SnSi4C5 (P3m1, #156), under uniaxial strain of +1.5% in the [11-20] direction; PBE+D3(BJ); electron effective mass 0.41 electron masses
MgZn2S2Se (P3m1), -1.5% biaxial strain in the (0001) plane; GW (G0W0 from PBEsol); calculated smallest direct gap 2.581 eV